pre-reactive complex for gas-phase ligand exchange between W(CH3)3F3 and Al(CH3)3 to form W(CH3)4F2 and Al(CH3)2F, singlet state
functional: ωB97X-D3(BJ)
Al-F distance (bond that the reaction forms): 1.96 Å
Al-F Mayer bond order (bond that the reaction forms): 0.34

pre-reactive complex for gas-phase ligand exchange between Rh(CH3)F5 and Al(CH3)3 to form Rh(CH3)2F4 and Al(CH3)2F, quartet state
functional: ωB97X-D3(BJ)
Al-F distance (bond that the reaction forms): 1.78 Å
Al-F Mayer bond order (bond that the reaction forms): 0.65

intermediate in the gas-phase ligand-exchange reaction Al(C2H5)2F + Zn(C2H5)2 → Al(C2H5)3 + Zn(C2H5)F, singlet, containing both reactant and product bonds, off the reaction pathway
functional: ωB97X-D3(BJ)
Al-F distance (bond that the reaction breaks): 1.76 Å
Al-F Mayer bond order (bond that the reaction breaks): 0.71
Zn-C distance (bond that the reaction breaks): 2.08 Å
Zn-C Mayer bond order (bond that the reaction breaks): 0.65
Al-C distance (bond that the reaction forms): 2.22 Å
Al-C Mayer bond order (bond that the reaction forms): 0.44